First-principles data

Al(111) on InGaZnO4(11-20)
functional: r²SCAN+rVV10
shortest interatomic distance across the interface: 1.80 Å
interface dipole potential step ΔV: 0.182 eV

Nb3Al2C(100) on CaTe(100)
functional: r²SCAN+rVV10
shortest interatomic distance across the interface: 2.40 Å
interface dipole potential step ΔV: 1.00 eV

Pb2OClF(010) on GaAs(100)
functional: r²SCAN+rVV10
shortest interatomic distance across the interface: 2.52 Å
interface dipole potential step ΔV: -0.362 eV

AlB2-type YSi2(10-10) on Bi2O2S(110), lattice match 3
functional: r²SCAN+rVV10
shortest interatomic distance across the interface: 1.72 Å
interface dipole potential step ΔV: 1.31 eV

Im-3m Nb(110) on R-3 ZnPtF6(01-12)
functional: r²SCAN+rVV10
shortest interatomic distance across the interface: 2.11 Å
interface dipole potential step ΔV: -2.14 eV

Nb2B3(010) on SiO2(110) [I-42d]
functional: r²SCAN+rVV10
shortest interatomic distance across the interface: 1.99 Å

Os(0001) on Bi2Se3(0001)
functional: r²SCAN+rVV10
shortest interatomic distance across the interface: 2.52 Å
interface dipole potential step ΔV: 0.751 eV

Tl(0001) on LaCuOSe(100)
functional: r²SCAN+rVV10
shortest interatomic distance across the interface: 2.73 Å
interface dipole potential step ΔV: 0.567 eV

YbPd(111) on rhombohedral Al2O3(0001)
functional: r²SCAN+rVV10
shortest interatomic distance across the interface: 2.40 Å
interface dipole potential step ΔV: -0.477 eV

ZrSi2(001) on Al4CO4(010)
functional: r²SCAN+rVV10
shortest interatomic distance across the interface: 1.74 Å
interface dipole potential step ΔV: -0.266 eV

PrH2(111) on KNdTe2(0001), lattice match 2
functional: r²SCAN+rVV10
shortest interatomic distance across the interface: 2.70 Å
interface dipole potential step ΔV: 0.852 eV

Zr(10-10) on CdTe(110)
functional: r²SCAN+rVV10
shortest interatomic distance across the interface: 2.76 Å
interface dipole potential step ΔV: -0.374 eV

TmAu(110) on tetragonal PbTiO3(210), lattice match 3
functional: r²SCAN+rVV10
shortest interatomic distance across the interface: 2.05 Å
interface dipole potential step ΔV: -0.0334 eV

Pt(100) on SrNb2O6(101)
functional: r²SCAN+rVV10
shortest interatomic distance across the interface: 2.03 Å
interface dipole potential step ΔV: 0.673 eV

VIr3(110) on Cu3VS4(110)
functional: r²SCAN+rVV10
shortest interatomic distance across the interface: 2.19 Å
interface dipole potential step ΔV: -0.642 eV

ZrW2(100) on TiP2S6(100)
functional: r²SCAN+rVV10
shortest interatomic distance across the interface: 2.33 Å
interface dipole potential step ΔV: -1.76 eV